First-principles data

r2SCAN+U predicts that RbFe2F7 in Cm has a density of 4.34 g/cm³, an energy above competing phases of 326 meV/atom and a states at Fermi level of 0.65 per eV per atom.

HSE06+D3 gives TlBiO2 in P4mm a computed least direct gap of 2.42 eV, a density of 9.85 g/cm³ and an energy above competing phases of 29 meV/atom.

r2SCAN predicts that the La-Au-Sn compound LaAu$_2$Sn in R$\bar{3}$m has a volume of 24.1 Å³ per atom.

r2SCAN predicts that CaCu$_2$H$_2$ (calcium copper hydride) in P6/mmm has a net moment of 0.00 μB per atom.

r2SCAN predicts that NaHfTe$_2$ (sodium hafnium telluride) in R$\bar{3}$m has a density of 6.87 g/cm³, an energy above competing phases of 9 meV/atom and a states at Fermi level of 0.50 per eV per atom.

PBEsol+DMFT at 600 K with a fixed double counting, paramagnetic predicts that full-Heusler VCo$_2$Si (double counting: fixed, kelvin: 600) has a paramagnet's gap by DMFT of 0.0 eV, a mass enhancement by DMFT of 1.9, an electronic heat capacity coefficient γ by DMFT, per formula unit of 39.6 mJ/(mol K²), a paramagnet's largest lasting local moment along one axis by DMFT of 0.5 μB and a largest instantaneous local moment along one axis by DMFT of 1.84 μB.

DD-r2SCANH with spin-orbit coupling gives defect chalcopyrite zinc aluminum telluride a computed band gap of 2.46 eV.

r2SCAN gives Sr$_2$OsO$_5$ (strontium osmium oxide) in C2/c a computed least direct gap of 0.29 eV.